According to DD-PBE0 on HSE06 geometries, the Be-Be pair (Be_{B}–Be_{B}) in h-BN (at the measured lattice, charge -1, spin 1/2, about C2 symmetry, nucleus: B with 3 N at 1.42 to 1.45 Å, 3.13 Å from the atom with the most spin) has an a_iso(¹¹B) of -0.73 MHz, a dipolar hyperfine coupling T of ¹¹B (A∥ = a_iso + 2T) of -0.49 MHz, a ¹¹B quadrupolar coupling constant C_Q of 3.87 MHz and a spin density integrated over the atom's Voronoi cell of 0.003 electrons.